Simulation summary

According to r2SCAN meta-GGA, Bi2In15Ba2 (R-3m) has an EFG tensor eigenvalue Vzz for Ba of -0.69 ×10²¹ V/m², a barium electric field gradient (EFG) asymmetry parameter of 0.00, a Ba NQCC (absolute value) of 3.95 MHz, a highest-frequency Ba NQR line of 1.97 MHz, an EFG tensor eigenvalue Vzz for Bi of -47.7 ×10²¹ V/m² and a bismuth electric field gradient (EFG) asymmetry parameter of 0.00.